Computed values

Compound; System; Theory; Remark; Result
amorphous InGaZnO4 with a low mass density of 5.53 g cm⁻³; "Ga atom (bonded to 4 O; 3.76 Å from the defect) at an O vacancy (charge 0; the missing O was bonded to 1 Ga and 2 Zn; nearest metals Ga at 1.4 Å, Zn at 1.8 Å, Ga at 2.9 Å, Zn at 3.1 Å and Ga at 3.8 Å)"; DFT-r2SCAN; "such values missed their lab check; a learned potential made the glass"; "⁷¹Ga quadrupole coupling C_Q (eQV_zz/h) -14.0 MHz; EFG asymmetry parameter η 0.78"
a-Ga2O3; "Ga atom (with a share of the trapped electrons; neighbours O at 1.86, 1.88 and 1.92 Å; nearest metal Ga at 2.41 Å; 4.73 Å from the defect) at interstitial H (charge -1; as a hydroxyl; nearest metals Ga at 2.4 Å, Ga at 2.5 Å, Ga at 2.5 Å, Ga at 2.6 Å and Ga at 2.9 Å)"; DFT-r2SCAN; "such values missed their lab check; a learned potential made the glass; metals trap two of the electrons, and in HSE06 such forms are almost never as stable as charge +1"; "⁷¹Ga quadrupole coupling C_Q (eQV_zz/h) 18.7 MHz; EFG asymmetry parameter η 0.34"
amorphous In-Ga-Zn oxide (In:Ga:Zn = 1:2:1); "Ga atom (bonded to 4 O; 3.20 Å from the defect) at an O vacancy (charge +2; the missing O was bonded to 1 In and 2 Ga; nearest metals Ga at 2.1 Å, In at 2.4 Å, Ga at 2.5 Å, Ga at 3.2 Å and Ga at 3.4 Å)"; HSE06 on r2SCAN geometries; "such values missed their lab check; a learned potential made the glass"; ⁷¹Ga quadrupole coupling C_Q (eQV_zz/h) 18.9 MHz
amorphous multicomponent oxide with In, Ga and Zn cations in a mole ratio of 1:3:2; "Ga atom (bonded to 4 O; 3.54 Å from the defect) at interstitial H (charge -1; as a hydroxyl; nearest metals Ga at 2.4 Å, Zn at 2.6 Å, In at 3.0 Å, Ga at 3.1 Å and Zn at 3.3 Å)"; DFT-r2SCAN; "such values missed their lab check; a learned potential made the glass; metals trap two of the electrons, and in HSE06 such forms are almost never as stable as charge +1; includes a lasting rearrangement of the glass"; "⁷¹Ga quadrupole coupling C_Q (eQV_zz/h) 12.5 MHz; EFG asymmetry parameter η 0.23"
amorphous multicomponent oxide with In, Ga and Zn cations in a mole ratio of 2:1:3; "Ga atom (bonded to 5 O; 2.75 Å from the defect) at interstitial H (charge +1; as a hydroxyl; nearest metals Zn at 2.3 Å, In at 2.3 Å, Zn at 2.4 Å, Ga at 2.7 Å and Zn at 3.0 Å)"; HSE06 on r2SCAN geometries; "such values missed their lab check; a learned potential made the glass"; ⁷¹Ga quadrupole coupling C_Q (eQV_zz/h) -21.6 MHz
amorphous multicomponent oxide with In, Ga and Zn cations in a mole ratio of 2:1:1; "Ga atom (with a share of the trapped electrons; neighbours O at 1.88, 1.89 and 1.99 Å; nearest metal In at 2.80 Å; 1.66 Å from the defect) at an O vacancy (charge 0; the missing O was bonded to 2 In, 1 Ga and 1 Zn; nearest metals Ga at 1.7 Å, In at 2.0 Å, In at 2.2 Å, Zn at 2.2 Å and Zn at 3.1 Å)"; LAK on r2SCAN geometries; "such values missed their lab check; a learned potential made the glass; it may ionize in a larger cell"; "⁷¹Ga quadrupole coupling C_Q (eQV_zz/h) 14.5 MHz; EFG asymmetry parameter η 0.35"